W3VO8 (space group Pmmn)
functional: r2SCAN
mean density of states in a window of roughly ±0.4 eV centred on E_F: 0.337 states/eV per atom

Fe3Au8 (space group C2/m), spins ferromagnetic
functional: PBEsol
remark: doubtful: the average over energy may be far from the value at the Fermi level itself, and can even change the other way
mean density of states in a window of roughly ±0.4 eV centred on E_F: 0.839 states/eV per atom

Sn2Pd7InAu2 (space group Cm), lattice parameters set to Au2AgPd7Sn2 values
functional: r2SCAN
mean density of states in a window of roughly ±0.4 eV centred on E_F: 0.397 states/eV per atom

PtPd6Ge4 (space group P3m1)
functional: BEEF-vdW
mean density of states in a window of roughly ±0.4 eV centred on E_F: 0.347 states/eV per atom

BaSrCaFeO6 (space group I-4m2)
functional: r²SCAN+rVV10
mean density of states in a window of roughly ±0.4 eV centred on E_F: 0.356 states/eV per atom
spin polarisation near the Fermi level: -87.08 %
maximum local spin moment: 2.395 μB

HgInGa4S8 (space group P-42m)
functional: HSE06
mean density of states in a window of roughly ±0.4 eV centred on E_F: 0.167 states/eV per atom

LuBaP2O8 (space group P-3m1), +2% biaxial strain in (0001), no Poisson relaxation
functional: HSE03+SOC
mean density of states in a window of roughly ±0.4 eV centred on E_F: 0.705 states/eV per atom
strain energy: 6.659 meV atom⁻¹
mean in-plane normal stress in the tension-positive convention: 3.241 GPa

ordered Sn1.25Si0.75Pb (space group P3m1), under an applied pressure of 1 GPa
functional: r2SCAN
mean density of states in a window of roughly ±0.4 eV centred on E_F: 0.189 states/eV per atom